First-principles data

Crystal & System & Method & Remark & Result \\
\hline
Ga-Zn-O in the amorphous phase (Ga:Zn at. ratio 5:1) & Ga atom (bonded to 4 O; to 5 O without the defect; 2.47 Å from the defect) at interstitial H (charge +1; as a hydroxyl; nearest metals Ga at 2.3 Å, Ga at 2.4 Å, Ga at 2.5 Å, Ga at 2.6 Å and Ga at 3.4 Å) & r²SCAN & such values missed their lab check; a learned potential made the glass; includes a lasting rearrangement of the glass & quadrupole interaction constant C_Q of the ⁷¹Ga nucleus -16.7 MHz; η (EFG) 0.85 \\
In-Ga-O in the amorphous phase (In:Ga at. ratio 1:5) & Ga atom (bonded to 4 O; 3.79 Å from the defect) at an O vacancy (charge +2; the missing O was bonded to 3 Ga; nearest metals Ga at 1.8 Å, Ga at 2.0 Å, Ga at 2.3 Å, Ga at 2.5 Å and Ga at 3.2 Å) & HSE06 on r2SCAN geometries & such values missed their lab check; a learned potential made the glass; includes a lasting rearrangement of the glass & quadrupole interaction constant C_Q of the ⁷¹Ga nucleus 15.3 MHz \\
Ga-Zn-O in the amorphous phase (Ga:Zn at. ratio 2:1) & Ga atom (bonded to 5 O; 3.55 Å from the defect) at an O vacancy holding one H (charge +1; as H on metal; the missing O was bonded to 2 Ga and 2 Zn; nearest metals Zn at 1.9 Å, Ga at 1.9 Å, Zn at 2.4 Å, Ga at 2.4 Å and Zn at 3.4 Å) & HSE06 on r2SCAN geometries & such values missed their lab check; a learned potential made the glass; the sign means little, as η is near 1 & quadrupole interaction constant C_Q of the ⁷¹Ga nucleus -9.8 MHz \\
Ga$_{2}$O$_{3}$ in the amorphous state & Ga atom (bonded to 5 O; 3.95 Å from the defect) at interstitial H (charge -1; as a hydroxyl; nearest metals Ga at 2.4 Å, Ga at 2.5 Å, Ga at 2.7 Å, Ga at 3.3 Å and Ga at 3.3 Å) & LAK on r2SCAN geometries & such values missed their lab check; a learned potential made the glass; metals trap two of the electrons; includes a lasting rearrangement of the glass & quadrupole interaction constant C_Q of the ⁷¹Ga nucleus -16.1 MHz \\